β-Si3N4(0001) surface with 6.0 NH2/nm² and 6.0 NH/nm², reaction N-H* + SiMe3Cl → N-SiMe2Cl* + CH4 (first ligand exchange), 1.50 nm² slab cell; ωB97M-V//r2SCAN+rVV10 with a CCSD(T) cluster correction (remark: r2SCAN+rVV10 missed its lab check on barriers; a higher saddle may lie on the way); activation barrier from the adsorbed state: 2.39 eV; transition state energy with respect to the isolated reactants: 1.92 eV; reverse reaction barrier relative to the adsorbed product state: 3.21 eV; overall energy barrier including desorption (largest rise from any state to a later one): 2.39 eV
amorphous InGaZnO4 of low density (5.24 g/cm³), O atom (bonded to 1 In and 2 Zn; 3.60 Å from the defect) at an O vacancy (charge 0; the missing O was bonded to 1 Ga and 3 Zn; nearest metals Ga at 1.6 Å, Zn at 1.7 Å, Zn at 2.5 Å, Zn at 2.6 Å and Zn at 3.7 Å); r²SCAN (remark: such values missed their lab check; a learned potential made the glass); oxygen-17 quadrupolar coupling C_Q: 3.78 MHz; electric-field-gradient (EFG) asymmetry η: 0.39
HCOOH adsorbed on the clean Ru(0001) surface, coverage 0.99 per nm², reacted: split into CHO2 (on Ru) and H (on Ru), 1 C-H bond opened; rev-vdW-DF2 (remark: the same calculation in r2SCAN+rVV10 missed its lab check; other products may be lower); adsorption energy of the reacted state relative to the gas-phase molecule (negative if exothermic): -1.37 eV
a-InGaZnO (In:Ga:Zn = 3:1:1), In atom (bonded to 5 O; 3.13 Å from the defect) at interstitial H (charge +1; as a hydroxyl; nearest metals Zn at 2.4 Å, In at 2.6 Å, Ga at 2.7 Å, In at 3.1 Å and In at 3.1 Å); r²SCAN (remark: such values missed their lab check, which had only other elements; a learned potential made the glass; the sign means little, as η is near 1); C_Q (e²qQ/h) of ¹¹⁵In: -238 MHz; electric-field-gradient (EFG) asymmetry η: 0.92